First-principles data

| compound | symmetry | functional | volume [Å³ per atom] |
|---|---|---|---|
| monoclinic In<sub>2</sub>HfSiO<sub>7</sub> | Cm, monoclinic | GGA-PBEsol | 13.5 |
| AlFe2Si | Fm-3m | GGA-PBEsol | 10.8 |
| rhombohedral TiHfCN | R3m, rhombohedral | SevenNet-l3i5 (machine-learned potential) | 11.1 |
| monoclinic V<sub>2</sub>SbTeS | P2<sub>1</sub>/m, monoclinic | GGA-PBEsol | 18.9 |
| tetragonal NaLiH<sub>2</sub> | P4/mmm, tetragonal | PET-MAD-S 1.6+D3(BJ) (machine-learned potential) | 10.6 |
| Si3Ge5 | P-43m | GGA-PBE | 22.5 |
| YSc3Ga2N6 | Pmm2 | GGA-PBE | 11.6 |
| Al2InNP2 | Pm | r²SCAN | 18.2 |